Computed values

compound, space group, system, functional, bulk modulus [GPa]
TiAg5, Cmmm, -, GGA-PBEsol, 120
Y2OS2, P4/nmm, in the Bi2OS2 lattice, r2SCAN+D3(BJ), 64
C9Cl5N, P-1, -, SevenNet-0+D3(BJ) (machine-learned potential), 10
C14H8Se2, P2_1/c, in the C14H8S2 lattice, rVV10, 21